Computed values

Nb2MoB2 [P4/mbm] was studied in r2SCAN, where its volume per atom equals 12 Å³ per atom.
Within r2SCAN, TlCoRhSe3 [P21/m] is found to have a volume per atom of 23 Å³ per atom.
Within r²SCAN+rVV10, Rb2U2VSe6 [C2/m] is found to have a volume per atom of 31 Å³ per atom.
Within r2SCAN, LaCu4Ag [F-43m] is found to have a volume per atom of 16 Å³ per atom.
Within r²SCAN+rVV10, Fr2Ag2HfSe4 [C222] is found to have a volume per atom of 32 Å³ per atom.
RbInO2 [R-3m] was studied in r2SCAN, where its volume per atom equals 16 Å³ per atom.
Within r2SCAN, ZnSnTeO6 [P-31c] is found to have a volume per atom of 12 Å³ per atom.
MgZrZn6 [Amm2] was studied in r2SCAN, where its volume per atom equals 16 Å³ per atom.
Within r²SCAN+rVV10, Bi2Sn2Se5 [P-3m1] is found to have a volume per atom of 28 Å³ per atom.
Y2Pt3Sn5 [Ibam] was studied in r2SCAN, where its volume per atom equals 23 Å³ per atom.
Within r2SCAN, Sr2Mg5Zn4 [C2/m] is found to have a volume per atom of 25 Å³ per atom.
Within r²SCAN+rVV10, La3AuO [Cmcm] is found to have a volume per atom of 25 Å³ per atom.
Ca6Cu2Zn [Immm] was studied in r2SCAN, where its volume per atom equals 29 Å³ per atom.
Within r²SCAN+rVV10, C14H12F2MnO6 [P21/c] is found to have a volume per atom of 10 Å³ per atom.
Within r2SCAN, Ta4CoP [I422] is found to have a volume per atom of 15 Å³ per atom.
Within r2SCAN, Sc2ZrNi3Al3 [Amm2] is found to have a volume per atom of 16 Å³ per atom.